## alpha-GaN, complex of beryllium replacing gallium and boron replacing gallium, charge 0, Cs symmetry, local vibrational mode: the 2nd highest of 11, shared by the defect's Be and B
r2SCAN results
share of the mode's kinetic energy (on the defect's B): 0.32
share of the mode's kinetic energy (on the defect's Be): 0.24
share of the mode's kinetic energy (on an N 1.69 Å from the defect's Be): 0.06
share of the mode's kinetic energy (on an N 1.60 Å from the defect's B): 0.06
share of the mode's kinetic energy (on an N 1.70 Å from the defect's Be): 0.06
share of the mode's kinetic energy (on an N 1.67 Å from the defect's B): 0.05